First-principles data

Compound, Symmetry, Method, Remark, Density [g/cm³], experiment
ScTl3F6, "Fm-3m, No. 225", r2SCAN, -, 6.57, -
BiYF6, "Fm-3m, No. 225", r2SCAN, -, 3.90, -
C3H11AlOSi, C2/c, r²SCAN+rVV10, -, 1.15, -
SbF3, "P4/nmm, No. 129", r²SCAN+rVV10, elastically unstable, 3.31, SbF3 (Ama2): density 4.38 g/cm³ (288 to 298 K)
LaPd2ZnGa, I-4m2, r2SCAN, elastically unstable, 8.21, -
Ag6(AsF6)F6, R-3, r2SCAN, -, 5.35, -
VTaF6, "R-3m, No. 166", r²SCAN+U, -, 4.37, -
Ho3ReB7, Cmcm, r2SCAN, -, 9.79, -
AlCo8Sc3, "R3m, No. 160", r2SCAN, -, 6.56, -
UAuCsTe3, "Cmcm, No. 63", r²SCAN+rVV10, -, 7.49, -
Sn2NiF6, "C2/c, No. 15", r²SCAN+U, elastically unstable, 4.74, -
ScFeNiSi2, I-4m2, r2SCAN, -, 5.14, -
GaPt2LaSi, "P4/nmm, No. 129", r2SCAN, elastically unstable, 11, -
Pt2TbSi2, "I4/mmm, No. 139", r2SCAN, elastically unstable, 11.7, -
VBAsO, "P4/nmm, No. 129", r2SCAN, elastically unstable, 4.63, -
AlMn2Hf2, "P4/mbm, No. 127", r2SCAN, -, 9.42, -